DFT results

Within PBEsol, the (110) surface of CaZrIr2 (P4/mmm) (9.1 Å film) is found to have a work function φ of 3.83 eV.